Formula  Space group  Method  Result
Sc6InHf2As3S9  P-3m1  r2SCAN  Wulff area ratio A_{hkl}/A_total for the dominant form 82 %; elongation of the equilibrium crystal shape 1
Nb2WRe5N12  Cm, #8  r2SCAN  shear modulus G 142 GPa; modulus of elasticity 358 GPa
MgHg4TeSe4  I-4  the study of doping limits (r²SCAN+rVV10, against HSE06's band edges)  p-type doping limit above the VBM 0.07 eV; n-type doping limit below the conduction band minimum -0.56 eV
La8RhTi7Nb7MoO48  P1, #1  r²SCANh  calculated band gap E_g 1.98 eV